Computed values

r2SCAN+U run on wurtzite CoO finished: ΔEf = -1.23 eV/atom [experiment: CoO (Fm-3m): formation enthalpy = -237.9 kJ/mol]
r2SCAN run on Gd16Bi15PO48 in R3 finished: ΔEf = -2.46 eV/atom
r2SCAN run on BaSr7Ta32O88 in P312 finished: ΔEf = -3.22 eV/atom
r2SCAN run on ScVGe in I4/mmm finished: ΔEf = -0.70 eV/atom
r2SCANh run on Mg3Zn12SiSe16 in I-4m2 finished: ΔEf = -0.91 eV/atom
r2SCAN+rVV10 run on HfMnAs in Pnma finished: ΔEf = -0.80 eV/atom
r2SCAN run on La3Mg7Ga4 in C2/m finished: ΔEf = -0.41 eV/atom
r2SCAN run on La3Ir2Cu in Pnma finished: ΔEf = -0.62 eV/atom
HSE06+D3 run on Mo8ClF47 in I4mm finished: ΔEf = -2.42 eV/atom
r2SCAN run on ZrFeGe2 in Pbam finished: ΔEf = -0.48 eV/atom
r2SCAN+rVV10 run on NdGaTe2 in P21/m finished: ΔEf = -1.17 eV/atom
r2SCAN run on Cd2TeO5 in C2/c finished: ΔEf = -1.27 eV/atom
r2SCANh run on YIn7Al24P32 in P-43m finished: ΔEf = -0.68 eV/atom
r2SCAN run on antifluorite Be2C finished: ΔEf = -0.29 eV/atom [experiment: formation enthalpy = -116.97 kJ/mol, or -0.4041 eV/atom (298 K)]
r2SCAN run on Fe9CoAl4 in R-3m finished: ΔEf = -0.18 eV/atom
r2SCAN run on Sc7Ir2S2 in Imm2 finished: ΔEf = -1.23 eV/atom